Calculated properties

r2SCAN + spin-orbit coupling gives Cs2AgFeBr6 in Fm-3m, No. 225 a m_L(Fe) with spins along the c direction of 0.063 μB, a m_L(Br) with spins along the c direction of 0.008 μB, an orbital moment μ_L of Fe for spins parallel to the a axis of 0.060 μB and an orbital moment μ_L of Br for spins parallel to the a axis of 0.008 μB.
HSE06 + spin-orbit coupling predicts that electron carriers in TaS5 in P21/m, No. 11 has a thermoelectric power at 300 K and a carrier density of 1e+20 cm⁻³ of -6 μV K⁻¹ and a thermoelectric power at 300 K and a carrier density of 1e+21 cm⁻³ of -3 μV K⁻¹.
r²SCAN predicts that aluminium phosphate (AlPO4) in P21, No. 4 (remark: signs depend on the cell's orientation) has a lattice-mediated part of the Pockels coefficient r43 of 0.04 pm/V and a lattice-mediated part of the Pockels coefficient r41 of -0.03 pm/V.
HSE06 + spin-orbit coupling predicts that electron carriers in BiGaS3 in Ama2, No. 40 has a peak relaxation-time-normalized power factor at 600 K with S at least 100 μV K⁻¹ in absolute value of 11 ×10¹⁰ W/(m K² s).
GW (G0W0@HSE06) gives AgAsS in Pnma, No. 62 a calculated minimum direct energy gap of 1.10 eV, a calculated band gap with SOC of 0.96 eV and a calculated SOC-corrected minimum direct gap of 1.09 eV.
r2SCAN + spin-orbit coupling predicts that Mg2Rh5BeB2 in P4/mbm, No. 127 (remark: The undoped crystal's own electrons and holes change the coefficient by 10 μV/K or more up to 10²¹ per cm³ at 300 K, up to 10²¹ at 600 K and up to 10²¹ at 900 K, and the second set's often at heavier doping and lower temperature too. Those values hang on the overlap, and on giving electrons and holes the same relaxation time. r2SCAN can close a real gap) has an intrinsic thermopower at 300 K with a scattering rate proportional to the density of states of -1 μV K⁻¹.
r²SCAN gives potassium nickel(IV) periodate (KNiIO6) in P312, No. 149 a polaronic hole mass of 19 mₑ.
DD-RSH-CAM gives a missing sulfur atom (V_S) in LaCuS2 in P21/c, No. 14 (reduced coordinates (0.42, 0.12, 0.72), position 4e) (remark: further charges may be stable) an E(+2/0) - E_VBM of 1.39 eV and an E_CBM - E(+2/0) of 1.07 eV.
r2SCAN with HSE06 band edges predicts that interstitial O in TmMoO4F in C2/m (in the growth that favours it most) has an E_form at the VBM (q = +2) of 0.67 eV and an E_form at the VBM (q = +1) of 1.06 eV.
r²SCAN predicts that iridium-193 Mössbauer spectra of Zr3Ir2Zn in P4/mmm, No. 123 has an Ir Mössbauer ΔE_Q of -1.73 mm/s, a principal EFG component V_zz at the Ir site of -11.2 ×10²¹ V/m² and an EFG asymmetry (Ir) of 0.00.
DD-RSH-CAM predicts that Cu on Zn's site in CuZnGaSe3 in Cm has an E(0/-1) - E_VBM of 0.63 eV and an E_CBM - E(0/-1) of 1.10 eV.
r2SCAN + spin-orbit coupling gives MnNi2Zn2 in C2/m a manganese orbital moment m_orb for the [0.28 0 1] spin direction of 0.016 μB, a nickel orbital moment m_orb for the [0.28 0 1] spin direction of 0.017 μB, an orbital magnetic moment of manganese with spins along the b axis of 0.016 μB and an orbital magnetic moment of nickel with spins along the b axis of 0.020 μB.